{"compound": "rhombohedral barium metatitanate", "space_group": "R3m, No. 160", "system": "K(Ba) center, using elemental reference phases for the atomic chemical potentials", "method": "r2SCAN with HSE06 band edges", "remark": "not checked against measurements", "formation energy with Fermi level in mid gap [eV]": 3.49, "most stable charge with Fermi level in mid gap [e]": -1}
{"compound": "β-Si3N4(0001) with 6.0 OH and 6.0 NH per nm²", "system": "band of the rock of CH3 bonded to Si (mixed with the antisymmetric Si-C stretch of CH3 bonded to Si; the 2nd highest in wavenumber of 3 such; 2 modes per cell) at the reacting site after the step O-H* + SiMe3(NMe2) → O-SiMe3* + HNMe2, 1.5 nm² cell", "method": "r2SCAN+rVV10", "remark": "the product may have lower forms", "share of the named motion in the band [%]": 60}
{"compound": "elemental silicon (Si)", "space_group": "Fd-3m, No. 227", "system": "N substituting for Si at the (111) coherent twin boundary, q = 0, impurity together with the carrier it contributes, as at high dopant concentration", "method": "PBEsol on r2SCAN geometries", "remark": "not checked against measurements", "segregation energy (on the site nearest the fault plane, negative if bound) [eV]": -0.007, "segregation energy (on the lowest site near the fault, negative if bound) [eV]": -0.078}
{"compound": "gas-phase conversion of VCl4 to V(SiH3)Cl3 via silylation by Si2H6 with release of SiH3Cl", "method": "PBE0-D3(BJ)//ωB97X-D3(BJ)", "remark": "not checked against measurements", "reaction enthalpy at 298 K [kJ/mol]": 23.4}
{"compound": "amorphous In-Zn oxide (In:Zn = 5:1)", "system": "In atom (bonded to 4 O; 3.24 Å from the defect) at an O vacancy (charge +2; the missing O was bonded to 3 In; nearest metals In at 2.3 Å, In at 2.5 Å, In at 2.8 Å, In at 3.2 Å and In at 3.2 Å)", "method": "r2SCAN meta-GGA", "remark": "not checked against measurements; a learned potential made the glass; without the cell's charged background, about 0.2 eV higher per unit of positive charge; with the core hole its sign may differ", "initial-state In 1s binding-energy shift (relative to its element's mean in the defect-free film) [eV]": 0.85, "initial-state In 1s binding-energy shift (relative to the same atom without the defect) [eV]": 0.24}
{"compound": "metathesis reaction Al(CH3)2Cl + SiCl(CH3)3 → Al(CH3)Cl2 + Si(CH3)4 in the gas phase", "method": "ωB97X-D3(BJ)", "Al-Cl distance (new bond in the first product) [Å]": 2.09, "Al-Cl Mayer bond order (new bond in the first product)": 1.21, "Hirshfeld charge on the Al in the first product [e]": 0.56, "Si-C distance (new bond in the second product) [Å]": 1.88, "Si-C Mayer bond order (new bond in the second product)": 1.12, "Hirshfeld charge on the Si in the second product [e]": 0.39}
{"compound": "ferroelectric orthorhombic hafnium(IV) oxide", "system": "O(i)–Si(Hf) complex, charge 0, C1 symmetry, atom: the defect's Si, with 6 O as neighbours", "method": "r2SCAN meta-GGA", "remark": "the structure may be metastable in r2SCAN", "single-atom (Einstein) wavenumber (stiffest axis, with all other atoms held) [cm-1]": 602, "single-atom (Einstein) wavenumber (middle axis, with all other atoms held) [cm-1]": 456, "single-atom (Einstein) wavenumber (softest axis, with all other atoms held) [cm-1]": 401}
{"compound": "reaction Rh(EtCp)(cod)* → Rh(cyclo[CH2CH2CHCHCH2CHCHCH])(EtCp)* + H* on Rh(211)", "system": "cod: 1,5-cyclooctadiene", "method": "optB88-vdW//rev-vdW-DF2", "remark": "the same calculation in rev-vdW-DF2 missed its lab check; an adsorbate's ring lies on the surface, and has nearly left its metal", "activation barrier from the adsorbed reactant [eV]": 0.55}
{"compound": "theta-aluminum(III) oxide", "system": "interstitial palladium (Pd(i)) diffusion, path: the lowest for long-range travel along one line, charge +2", "method": "r2SCAN meta-GGA", "remark": "a rival form or path lies close; not checked against measurements", "lowest principal value of the saddle's elastic dipole less the ground state's orientation average (positive if it expands the crystal) [eV]": -10.1, "middle principal value of the saddle's elastic dipole less the ground state's orientation average (positive if it expands the crystal) [eV]": 8.0, "highest principal value of the saddle's elastic dipole less the ground state's orientation average (positive if it expands the crystal) [eV]": 14.1}
{"compound": "tantalum(IV) carbide (TaC)", "space_group": "Fm-3m, No. 225", "system": "suspended (111)-oriented film, 2.97 nm in thickness,, 23-layer slab, Ta-terminated on both sides", "method": "PBEsol on rescaled r2SCAN geometries", "remark": "this method missed its lab check on elements' work functions", "work function [eV]": 4.81}
{"compound": "bare 2×1-reconstructed diamond(100), dimers symmetric, following chlorine adsorption to 7.9 × 10¹⁴ cm⁻²", "system": "removal of one surface atom as CCl(g), surface unit cell of 1.01 nm²", "method": "r2SCAN+rVV10", "remark": "not checked against measurements; an upper bound; its electronic state is in doubt; r2SCAN+rVV10's magnetism here may be an artefact", "removal energy (at the easiest site found, with any ligands taken from the surface) [eV]": 7.94}
{"compound": "short-circuited TiN(111)/Hf0.5Zr0.5O2(001)/TiN(111) capacitor with a polar Pca2_1 film and Ti-terminated electrodes", "system": "8 cation planes thick, ordered alloy, rock-salt TiN strained to fit the film, abrupt single-domain model, polarization counted from cubic fluorite, polarized from bottom to top, with one added H atom between cation planes 6 and 7 from the bottom, one per 79 Å², neutral cell, planes counted from the interface that the polarization points away from", "method": "r2SCAN+rVV10", "remark": "not checked against measurements; the film became distorted at an interface", "density of states at the Fermi level in cation plane 1 [per eV per cation]": 0.23, "density of states at the Fermi level in cation plane 2 [per eV per cation]": 0.014, "density of states at the Fermi level in cation plane 3 [per eV per cation]": 0.0021, "density of states at the Fermi level in cation plane 4 [per eV per cation]": 0.00057, "density of states at the Fermi level in cation plane 5 [per eV per cation]": 0.0029, "density of states at the Fermi level in cation plane 6 [per eV per cation]": 0.033}
{"compound": "hydroxylated m-ZrO2(-111) with 2.3 terminal OH, 2.3 bridging OH and 2.3 H2O per nm²", "system": "C atom (in C9H24HfN3; bonded to 3 H and C; one of 3 alike) of the adsorbed product of the step O-H* + Hf(NEtMe)4 → O-Hf(NEtMe)3* + HNEtMe, surface coverage 0.75 nm⁻²", "method": "PBEsol ΔSCF on r2SCAN+rVV10 geometries", "remark": "its lab check passed, but had no case like this; the product may have lower forms", "core-level C 1s binding energy (from the vacuum level of the adsorbate-free surface, calibrated to one measured line) [eV]": 289.52}
{"compound": "HfZrO4", "space_group": "Pc", "system": "Ga on Hf's site next to Ta on Hf's site, polar orthorhombic phase, Hf and Zr in alternate (001) planes, charge 0, atom: Ta with 7 O at 1.93 to 2.24 Å, part of the defect", "method": "HSE06 ΔSCF on r2SCAN geometries", "remark": "such values missed their lab check, which had only other elements; the frozen core may make Ta's shifts 10 to 20% too large", "core-level Ta 4f binding-energy shift (relative to Ta on Hf's site at charge +1) [eV]": -0.35}
{"compound": "reaction Zn(C2H5)2* → Zn(C2H5)* + C2H5* on Ru(0001) precovered with 3.1 Me-amd per nm²", "system": "1.59 nm² cell, Me-amd: N,N'-dimethylacetamidinate", "method": "harmonic transition-state theory on optB88-vdW//rev-vdW-DF2", "remark": "the same calculation in rev-vdW-DF2 missed its lab check on clean surfaces' barriers; any barrier to entering the layer is left out; may be too fast, as any rise to the separated fragments isn't counted", "log10 of the reaction probability per collision from the gas (300 °C, if the layer doesn't block it)": -0.4}
{"compound": "polar orthorhombic Hf0.5Zr0.5O2(111) thin film (space group Pca2_1) with rhodium (111) top and bottom electrodes shorted together", "system": "6 cation planes thick, ordered alloy, fcc Rh strained to fit the film, abrupt single-domain model, polarization counted from cubic fluorite, with 1/2 N added for each outermost cation at its top interface, polarized toward the top interface", "method": "r2SCAN+rVV10", "remark": "not checked against measurements", "shift of the top interface's electron barrier from the stoichiometric interface's [eV]": 0.19}
{"compound": "clean W(100)", "system": "one impact of a neutral 8 eV He atom, normal incidence, impact parameters 1.87 Å to top-layer W and 0.60 Å to W at depth 1.5 Å, slab at 0 K, depth measured from the topmost host atom, positive inward", "method": "r2SCAN molecular dynamics", "remark": "one trajectory, not a mean", "kinetic energy of the projectile (at 21.7 fs) [eV]": 1.22, "kinetic energy of the projectile (at 27.3 fs) [eV]": 2.69, "kinetic energy of the projectile (at 37.7 fs) [eV]": 4.57, "kinetic energy of the projectile (at 45.8 fs) [eV]": 6.39, "kinetic energy of the projectile (at 49.5 fs) [eV]": 6.91, "kinetic energy of the projectile (at 56.5 fs) [eV]": 7.24}
{"compound": "nickel disilicide (NiSi2)", "system": "(375) face, CaF2 type, unreconstructed, vicinal of (111), intact Si-Ni-Si terrace layer, 2nd lowest-energy edge (PBEsol, midpoint μ), min. CN = 5 at Si, stoichiometric", "method": "RPBE on rescaled PBEsol geometries", "remark": "not checked against measurements", "surface energy [J/m²]": 1.06}
{"compound": "elementary step SiCl3* → SiCl2* + Cl* on δ-phase Ni2Si(100) in the b < a < c axis setting (Ni termination) with Si pre-adsorbed at 13.4 per nm²", "system": "1.05 nm² surface supercell", "method": "harmonic transition-state theory on r2SCAN+rVV10//rev-vdW-DF2", "remark": "the same calculation in rev-vdW-DF2 missed its lab check on clean surfaces' barriers; the surface itself rearranges; the layer rearranges into a higher form than its reference, and a lower one may exist; the barrier may be too high, as the path starts above the reactants' lowest state; the saddle has no imaginary mode on a rigid slab", "log10 of the backward rate constant in s⁻¹ (300 °C, per site at unit coverages)": -2.9}
{"compound": "Cl transfer from adsorbed MoOCl to the Mo/Si-terminated tetragonal MoSi2(110) surface to give MoO* and Cl*", "method": "optB88-vdW//rev-vdW-DF2", "remark": "this method puts whole depositions too far uphill", "reaction energy (each species adsorbed separately) [eV]": 1.23}
{"compound": "loss of H⁺ from the neutral complex [Ca(C6H6O7)(H2O)5] to give [Ca(C6H5O7)(H2O)5]⁻ in water", "system": "ligand, in any protonation state: citrate", "method": "PBE0-D3(BJ)/SMD//B3LYP-D4 with 12 explicit outer waters", "remark": "the same calculation in ωB97M-V/SMD missed its lab check; the method's mean absolute error on like measurements is 2.2 log units", "pKa at 25 °C": 4.0}
{"compound": "AlCl adsorbed on Al-terminated D023-ZrAl3(110)", "method": "optB88-vdW//rev-vdW-DF2", "remark": "the same calculation in rev-vdW-DF2 missed its lab check on binding energies; some starts fell apart, so it may be short-lived", "harmonic free energy of adsorption at 10 Pa (200 °C) [eV]": -0.61, "harmonic free energy of adsorption at 10 Pa (300 °C) [eV]": -0.38, "harmonic free energy of adsorption at 10 Pa (400 °C) [eV]": -0.16}
{"compound": "bare ZrN(100)", "system": "ordered monolayer of the phosphonic acid C6H7O3P (R-PO(OH)2 → RPO3H* + ½ H2, R = phenyl), 3.82 molecules per nm², 2 per cell", "method": "r2SCAN+rVV10 on rev-vdW-DF2 geometries", "remark": "not checked against measurements", "reaction energy per molecule (from the uncoated surface and the gas, negative if favourable) [eV]": -4.51, "work function of the uncoated surface [eV]": 2.29}
{"compound": "AlN(0001) with H2O on one quarter of the topmost Al atoms and OH on all the others", "system": "band of the Al-O stretch of OH bonded to Al (mixed with the bend of OH bonded to Al; motion of the slab's own bonds; the higher in wavenumber of 2 such; 2 modes per cell), 1.0 nm² supercell", "method": "r2SCAN+rVV10", "remark": "not checked against measurements; the slab has an unscreened polarization field; noisy force constants", "infrared intensity (per cell, field normal to the surface) [km/mol]": 280}
{"compound": "metal-ferroelectric-metal stack of (001)-oriented P4mm PbTiO3 and Rh(001) electrodes at zero bias", "system": "16 cation planes thick, ending in TiO2 below and PbO above, fcc Rh strained to fit the film, abrupt single-domain model, polarized away from the top interface, planes counted from the interface that the polarization points away from", "method": "r2SCAN+rVV10", "remark": "not checked against measurements", "mean cation Bader charge in cation plane 13 [e]": 1.43, "mean cation Bader charge in cation plane 14 [e]": 2.30, "mean cation Bader charge in cation plane 15 [e]": 1.43, "mean cation Bader charge in cation plane 16 [e]": 2.03}
{"compound": "HfSiO4", "space_group": "I41/amd", "system": "Bi on Hf's site, charge 0, spin 1/2, about D2d symmetry, nucleus: Bi with 8 O at 2.21 to 2.35 Å, part of the defect and with the most spin", "method": "HSE06 hybrid DFT", "remark": "the isotropic part lacks core polarization", "isotropic ²⁰⁹Bi hyperfine coupling a [MHz]": 35534, "axial ²⁰⁹Bi hyperfine coupling b (A∥ = a + 2b) [MHz]": 7.98}
{"compound": "isolated Au adatom on the bare RuAl(110) surface", "method": "transition-state theory on rev-vdW-DF2", "remark": "the same calculation in r2SCAN+rVV10 missed its lab check on barriers", "rate per path of hopping in the easiest direction (25 °C) [s⁻¹]": 1.5e+08, "rate per path of hopping in the easiest direction (100 °C) [s⁻¹]": 9e+08, "rate per path of hopping in the easiest direction (250 °C) [s⁻¹]": 6.9e+09, "rate per path of hopping in the easiest direction (400 °C) [s⁻¹]": 2.1e+10}
{"compound": "shorted capacitor of wurtzite Al0.67Sc0.33N (0001) on Pt(111) and under Zr-ended ZrN(111)", "system": "8 cation planes thick, ordered alloy with zigzag chains of the rarer cation, fcc Pt and rock-salt ZrN strained to fit the film, abrupt single-domain model, at the bottom electrode", "method": "spin-polarized r2SCAN+rVV10 on geometries relaxed without spin", "remark": "the same calculation in r2SCAN+rVV10 missed its lab check; includes any change in the interface's bonding", "change in the electron barrier on polarization switching (pointing away from the electrode minus toward it) [eV]": -0.58}
{"compound": "clean Co(0001)", "system": "C atom (bonded to 3 H and C) of intact adsorbed BuSH, surface coverage 1.19 nm⁻²", "method": "r2SCAN ΔSCF on r2SCAN+rVV10 geometries", "remark": "not checked against measurements; at best metastable, as a reacted form is lower; the hole is probably overscreened in this small cell", "core-level C 1s binding-energy shift (relative to C bonded to 3 H and C in gaseous BuSH, after adding the adsorbate-free surface's work function) [eV]": -0.65, "final-state (screening) part of the C 1s shift (relative to C bonded to 3 H and C in gaseous BuSH, after adding the adsorbate-free surface's work function) [eV]": -1.60}
{"compound": "amorphous In-Ga-Zn oxide (In:Ga:Zn = 5:1:3)", "system": "In atom (bonded to 5 O at 2.07 to 2.20 Å), defect-free, quenched sample 5", "method": "r2SCAN meta-GGA", "remark": "such values missed their lab check, which had only other elements; a learned potential made the glass", "quadrupole coupling C_Q of ¹¹⁵In [MHz]": -175, "field-gradient asymmetry η": 0.61}
{"compound": "magnesium monoxide (MgO)", "system": "Va(Mg)–Al(Mg) complex, charge +1, spin 1, about C2v symmetry, nucleus: O with 6 Mg at 2.08 to 2.14 Å, 2.95 Å from the atom with the most spin, mean of 4 alike", "method": "HSE06 hybrid DFT", "principal ¹⁷O hyperfine value (smallest in size) [MHz]": 1.36, "principal ¹⁷O hyperfine value (middle in size) [MHz]": 1.37, "principal ¹⁷O hyperfine value (largest in size) [MHz]": -5.73, "core-polarization part of the isotropic ¹⁷O hyperfine coupling [MHz]": 1.88}
{"compound": "(101)-oriented α-cristobalite SiO2 with a single-silanol surface concentration of 4.9 × 10¹⁴ cm⁻²", "system": "O atom (in C4H12NO3Si; bonded to 2 O) of the adsorbed product of the step O-SiH2(NEt2)* + O3 → O-SiH(NEt2)(OOOH)* (earlier: SiH2(NEt2)2 binds at O-H and loses NEt2 as HNEt2), surface coverage 0.61 nm⁻²", "method": "HSE06 ΔSCF on r2SCAN+rVV10 geometries", "remark": "its lab check passed, but had no case like this; the product may have lower forms; less sure, as electrons probably drifted into a level that the hole pulls down", "core-level O 1s binding energy (from the vacuum level of the adsorbate-free surface, calibrated to one measured line) [eV]": 541.25, "core-level O 1s binding-energy shift (relative to the substrate's own line) [eV]": 3.30}